{"formula": "intermetallic InNiSn", "sg": "F-43m", "xc": "r2SCAN meta-GGA", "lattice parameter along the a axis [Å]": 6.168}
{"formula": "La3Zn2Sn2", "sg": "Immm", "case": "neutral O interstitial, 35-atom cell", "xc": "r2SCAN meta-GGA", "D(E) averaged from about 0.4 eV below to about 0.4 eV above EF [states/eV per atom]": 0.693}
{"formula": "ScOBr (scandium oxybromide)", "case": "Ti_{Sc} defect in a sheet, 1-in-8 replacement", "xc": "DFT (PBEsol)", "E_vac − E_VBM [eV]": 4.53}
{"formula": "O2 Se3 Y4", "sg": "C2/m", "case": "P_{Se} defect (6-fold site), 1-in-9 replacement", "xc": "r2SCAN meta-GGA", "D(E) averaged from about 0.4 eV below to about 0.4 eV above EF [states/eV per atom]": 0.265}